Simulation summary

TiTaSi4 (C2), antimony replacing silicon (site 1 of 4), 1-in-20 replacement
functional: r2SCAN+SOC
remark: doubtful: it includes the strain energy of another functional's geometry
energy of substitution: 2.32 eV

C15 HfFe2 (Fd-3m), Mn substituting for Fe, 1 in 16
functional: PBE
energy of substitution: 0.17 eV

ZrTiMoSi6 (P2), hafnium replacing zirconium, 1-in-4 replacement
functional: PBE
remark: doubtful: it includes the strain energy of another functional's geometry
energy of substitution: -0.06 eV

zinc-blende mercuric selenide (F-43m), chlorine replacing selenium, 1-in-16 replacement
functional: r²SCAN
remark: doubtful
energy of substitution: -0.33 eV

body-centered cubic lithium metal, substitutional yttrium impurity, 1-in-54 replacement
functional: PBE
energy of substitution: 0.70 eV

RuNiSi4 (P4/mmm), iridium replacing ruthenium, 1-in-4 replacement
functional: LDA
remark: doubtful: it includes the strain energy of another functional's geometry
energy of substitution: -0.62 eV

nevskite (bismuth monoselenide), chlorine replacing selenium (site 1 of 3), 1-in-18 replacement
functional: SevenNet-0+D3(BJ) (machine-learned potential)
energy of substitution: -0.60 eV

Mg6CdZnO8 (P4/mmm), P substituting for O (next to 6 Mg), 1 in 16
functional: SevenNet-0+D3(BJ) (machine-learned potential)
energy of substitution: 6.74 eV

RbCl (R-3m), S substituting for Cl, under +1% of biaxial strain in the (111) plane, 1 in 16
functional: PBE
energy of substitution: 3.41 eV

CuAlSi2O6 (C2/c), Hg substituting for Al, 1 in 4
functional: PBEsol
energy of substitution: 7.39 eV

Pb2Sn4Se3Te3 (P2/m), bismuth replacing tin (site 2 of 2), 1-in-8 replacement
functional: PBE
remark: doubtful: the cells may differ in a second way, such as a distortion that only some of them made, so their differences needn't come from the stated change
energy of substitution: 0.59 eV

WMoS4 (P-6m2), Nb substituting for W, 1 in 4
functional: PET-MAD-S 1.6+D3(BJ) (machine-learned potential)
energy of substitution: -0.96 eV

GaAl5As6 (P3m1), Si substituting for Ga, 1 in 4
functional: PET-OMat-S (machine-learned potential)
energy of substitution: 1.03 eV

α-cristobalite SiO2 (P41212), B substituting for Si, 1 in 8
functional: MACE-MPA-0 (machine-learned potential)
energy of substitution: 3.68 eV

AgNaBr2 (R-3m), iodine replacing bromine, 1-in-14 replacement
functional: PBEsol
energy of substitution: 0.39 eV

Zn3Al2S6 (R3), gallium replacing zinc, 1-in-9 replacement
functional: SevenNet-l3i5 (machine-learned potential)
energy of substitution: 0.59 eV

Ca3CTe (Pm-3m), bismuth replacing tellurium, 1-in-7 replacement
functional: optB88-vdW
remark: doubtful: it includes the strain energy of another functional's geometry
energy of substitution: 0.65 eV

ordered MoS1.5Se0.5 (P3m1), phosphorus replacing sulfur (site 3 of 3), 1-in-12 replacement
functional: optB86b-vdW
remark: doubtful: it includes the strain energy of another functional's geometry
energy of substitution: 1.73 eV

Al3P2As (Imm2), zinc replacing aluminum (next to 2 As and 2 P), 1-in-15 replacement
functional: PET-OMat-S (machine-learned potential)
energy of substitution: 1.10 eV

HfPd2 (I4/mmm), Au substituting for Pd, 1 in 18
functional: r²SCAN
energy of substitution: -0.06 eV

ordered Hf0.5Ti0.5S2 (P3m1), indium replacing titanium, 1-in-4 replacement
functional: SevenNet-l3i5+D3(BJ) (machine-learned potential)
energy of substitution: 2.98 eV

ordered Hf0.5Zr0.5N (P-3m1), titanium replacing hafnium, 1-in-8 replacement
functional: SevenNet-l3i5 (machine-learned potential)
energy of substitution: 0.53 eV

NbMoN2 (P-3m1), indium replacing molybdenum, 1-in-8 replacement
functional: PBEsol
energy of substitution: 2.10 eV

Sn2SiGe3 (P3m1), In substituting for Sn (next to 3 Ge and 1 Si), 1 in 8
functional: PBEsol
energy of substitution: 0.32 eV